a single Na adatom on monolayer 1T-SnS2; r2SCAN+rVV10 (remark: may depend on the cell and k-mesh); shortest adatom–S bond length at the saddle point of the hop with the lowest activation energy: 2.70 angstrom; elevation above the unadsorbed surface's outermost atom at the activated state of the easiest hop: 1.95 angstrom; atoms-in-molecules (AIM) charge at the saddle point of the minimum-barrier hop: 0.91 e; absolute Hirshfeld spin moment of the adatom at the saddle point of the easiest hop: 0.00 μB